First-principles data

Q: What does HSE06 give for Cu₂Te₄Tl₂Zr [#21]?
A: The calculated band gap is 1.29 eV.

Q: What does HSE06 give for Ge₂Sr [#62]?
A: The calculated band gap is 0.73 eV.

Q: What does Boltzmann equation in PET-MAD, on a structure that the potential relaxed and DFT didn't give for BaO₃Ta [#221] (temperature: 300)?
A: The κC/(κP + κC) at 300 K (phonon BTE, ML potential) is 1.01 %, the relative weight of the four-phonon channel in the scattering of phonons that carry heat, from MLIP-based Boltzmann transport at 300 K is 8.8 %, the κ-weighted median phonon MFP (MLIP, BTE, 300 K) is 33.8 nm, the κL along a at 300 K (MLIP, BTE) is 18.41 W/m-K, the lattice thermal conductivity along the b axis at 300 K from the Boltzmann transport equation with a machine-learning potential is 18.41 W/m-K and the κL along c at 300 K (MLIP-BTE) is 18.41 W/m-K.

Q: What does r2SCAN give for Al₁₂Mg₁₆Tm [#217]?
A: The mean atomic volume is 19.6 Å^3/atom.

Task: estimate the r2SCAN result for CdSSe₄Zn₄ [#44].
Answer: largest principal value of the r2SCAN BTE lattice thermal conductivity tensor at 300 K 11.04 W/m-K

Task: estimate the Boltzmann equation in PET-OMat, on a structure that the potential relaxed and DFT didn't result for quadruple perovskite Cr₄Cu₃LaO₁₂ (temperature: 300) (remark: without scattering by spins).
Answer: lattice thermal conductivity along the b axis at 300 K from the Boltzmann transport equation with a machine-learning potential 17.51 W/m-K and κL along c at 300 K (MLIP-BTE) 17.51 W/m-K

Task: estimate the BSE on r²SCAN result for NdMoBO6 [P21/c].
Answer: O K-edge XLD 2.84 Mb and E_CBM − E_peak for the first O K-edge XANES peak (BSE) -0.9 eV

Q: What does r2SCAN give for the (201) surface of Cu3TeS2 [C2/m]?
A: The E_surf is 0.29 J/m^2.

Q: What does r2SCAN give for CuS₃ScSr [#63]?
A: The largest principal value of the r2SCAN BTE lattice thermal conductivity tensor at 300 K is 4.04 W/m-K.

Q: What does r2SCAN give for Ca₂GaGeN (001) [#11]?
A: The E_surf is 0.73 J/m^2.

Task: estimate the r²SCAN+U result for Fe₉O₁₀ [#2] (remark: without LO-TO splitting).
Answer: highest Γ-point phonon frequency 547 cm⁻¹

Task: estimate the r²SCANh result for orthorhombic GaNdO₃.
Answer: E_form -2.96 eV atom⁻¹